With PBEsol, we obtain for a neutral vacancy on the P sublattice (next to 1 Al and 3 Ga) in trigonal Al2InGa3N3P3 (space group No. 157) (36-atom cell) a computed energy separation between the highest filled and lowest empty states of 0.000 eV.
With rev-vdW-DF2, we obtain for a neutral vacancy on the Te sublattice in hexagonal MoSeTe (space group No. 187) (24-atom cell) a computed energy separation between the highest filled and lowest empty states of 0.194 eV.
With PBE+D3(BJ), we obtain for a neutral interstitial H atom in monoclinic BiSb3SeTe5 (space group No. 8) (30-atom cell) a computed energy separation between the highest filled and lowest empty states of 0.000 eV.
With HSE06, we obtain for Pd substituting for Si in stishovite (SiO2) (space group P42/mnm) (1 in 8) a computed energy separation between the highest filled and lowest empty states of 3.069 eV.
With LDA, we obtain for Sb incorporated on the Se sublattice (site 2 of 3) in trigonal InGa3TeSe3 (space group No. 156) (1 in 12) a computed energy separation between the highest filled and lowest empty states of 0.000 eV.
With r2SCAN, we obtain for neutral Ge on the Cu site in stannite Cu2CdGeSe4 (32-atom cell) a computed energy separation between the highest filled and lowest empty states of 0.000 eV.
Calculations on C incorporated on the N sublattice (site 2 of 2) in phenacite-type Ge3N4 (1 in 16) with HSE06@PBE yield a computed energy separation between the highest filled and lowest empty states of 1.794 eV, a net magnetic moment of the simulation cell (spin only) of 1 μB and a largest atomic spin magnetic moment of 0.243 μB.
Calculations on Cl incorporated on the S sublattice (next to 3 Cd and 1 Hg) in trigonal Cd2HgS2Te (space group No. 156) (1 in 8) with PBEsol yield a computed energy separation between the highest filled and lowest empty states of 0.000 eV.
Calculations on C incorporated on the N sublattice (site 2 of 4) in trigonal Sn3N4 (space group No. 159) (1 in 16) with PBE0 (remark: doubtful) yield a computed energy separation between the highest filled and lowest empty states of 2.159 eV, a net magnetic moment of the simulation cell (spin only) of 0.999 μB and a largest atomic spin magnetic moment of 0.417 μB.
Calculations on triclinic In7Sb7S7P2Te12 (space group No. 1) (close pair) with r2SCAN+D3(BJ) yield a computed energy separation between the highest filled and lowest empty states of 0.000 eV.
Calculations on S incorporated on the As sublattice (site 2 of 3) in orthorhombic In3Ga3PAs5 (space group No. 25) (20% S) with LDA yield a computed energy separation between the highest filled and lowest empty states of 0.000 eV.
Calculations on monoclinic Cd5S2SeTe2 (space group No. 8) with WC yield a computed energy separation between the highest filled and lowest empty states of 0.032 eV.